[PBE] PtNiGeSi [Pm], +0.75% uniaxial strain along [010]: volume = 14.3 Å³ per atom
[SevenNet-0 (machine-learned potential)] Li2HfWO6 [R3]: elastic constant C44 = 87.25 GPa, Poisson's ratio (Hill average) = 0.244, longitudinal speed of sound in a polycrystal = 5.559 km/s, transverse speed of sound in a polycrystal = 3.237 km/s, elastic Debye temperature = 479.8 K